Calculated properties

Zr4IrCu (Cmmm)
functional: r²SCAN
volume: 19.3 Å³ per atom